Computed values

r2SCAN meta-GGA run on Ba2Pt2Al (space group Fdd2) finished: ΔH_f = -0.9 eV per atom
r2SCANh run on PdSc32Se32S15 (space group Cm) finished: ΔH_f = -2.1 eV per atom
r2SCAN meta-GGA run on PtNiCs4As4 (space group C2/m) finished: ρ_calc = 5.41 g/cm3, ΔE vs. competing phases = -3 meV atom⁻¹, energy of cohesion = 3.06 eV per atom
HSE06 hybrid DFT run on BaIr2GaAl (space group P4/nmm) finished: calculated band gap = 0.0 eV
r2SCAN+rVV10 run on ScCsSe2 (space group R-3m) finished: average surface energy γ_avg of the Wulff particle = 0.39 J m-2, percentage area of the main crystallographic form in the equilibrium habit = 84 %, degree of flatness of the equilibrium particle shape = 1, elongation of the equilibrium crystal habit = 1.17, Wulff crystal sphericity = 0.84, formation energy of a 5-nanometer particle = -1.766 eV per atom
r2SCAN meta-GGA run on L12-ordered PtFe3 finished: average formation energy E_f for a vacancy set = 1.57 eV
r2SCAN+rVV10 run on ordered Sr0.5Ca0.5NiBN (space group P4/nmm) finished: ρ_calc = 4.97 g/cm3, ΔE vs. competing phases = 24 meV atom⁻¹, energy of cohesion = 5.45 eV per atom, total density of states (TDOS) at E_F = 0.12 per eV per atom
r2SCAN meta-GGA run on SnPdIrHf2As (space group R3m) finished: magnetization M = 0.0 μB per atom
the study of doping limits (r2SCAN+rVV10, against HSE06's band edges) run on WSi2N4 (space group P63/mmc) finished: E_pin(p-type) − E_VBM = -1.03 eV, n-type Fermi-level limit below E_C = 0.58 eV, max(n-type doping limit below CBM, p-type doping limit above VBM) = 0.58 eV
r2SCAN meta-GGA run on Cu2Mg2Sr2BaP4 (space group P-3m1), (10-14) face finished: surface energy per unit area = 0.8 J m-2
r2SCAN meta-GGA run on NbCu6O8 (space group I422), (100) face finished: DFT-r2SCAN adsorption energy of atomic hydrogen = -0.86 eV
r2SCAN+rVV10 run on KBa2IrO6 (space group P21/c) finished: shear modulus μ = 26 GPa, Young's modulus (Y) = 69 GPa
r2SCAN meta-GGA run on Ce7O12 (space group R-3) finished: bulk modulus B = 146 GPa
r2SCAN meta-GGA run on AlGe14As (space group R3m) finished: ΔH_f = 0.0 eV per atom
r2SCAN+rVV10 run on RbClO4 (space group P63mc) finished: ρ_calc = 2.69 g/cm3, ΔE vs. competing phases = 93 meV atom⁻¹, energy of cohesion = 2.94 eV per atom [expt.: RbClO4 (Pnma): density = 3.01 g/cm³]
GGA-PBEsol run on ScTi3Sn7SbO16 (space group C2/m) finished: cell volume per atom = 15 Å^3/atom
r2SCAN meta-GGA run on SnSc2La2GeO (space group C2/m) finished: magnetization M = 0.2 μB per atom
r2SCAN meta-GGA run on CuLa3ON2 (space group P4/mmm) finished: γ (most stable face and termination) = 0.79 J m-2, WF of the most easily formed facet in its most stable termination = 2.61 eV
r2SCAN meta-GGA run on ZnPt8 (space group P-3m1), (10-12) face finished: surface energy per unit area = 1.7 J m-2
r2SCAN meta-GGA run on Pd3K4S2 (space group P-3m1) finished: cell volume per atom = 25 Å^3/atom
r2SCAN+rVV10 run on CsY14Zr7Ni14Si14Cl14 (space group P-3) finished: calculated band gap = 0.0 eV
HSE06 hybrid DFT run on ZnVO3 (space group P-1) finished: site magnetic moment (max.) = 0.75 Bohr magnetons, μ_0M_s = 0.22 T, FM stabilisation energy against the most favourable competing order = 2 meV per magnetic atom
HSEsol run on ScAg3Sb2S6 (space group R-3) finished: calculated smallest direct band-gap energy E_g,dir = 2.38 eV, ρ_calc = 4.45 g/cm3, ΔE vs. competing phases = 50 meV atom⁻¹
HSE06 hybrid DFT run on MgZnBe2Te4 (space group I-4) finished: calculated band gap = 2.9 eV